Calculated properties

r²SCAN predicts that Zn in place of Ti at the (113) twin boundary in C54-phase TiSi2 (solute coverage 1.4 nm⁻², axes a < b < c) (remark: not checked against measurements) has an E_seg (best site, relative to the matching site in bulk TiSi2, negative if bound) of -1.73 eV.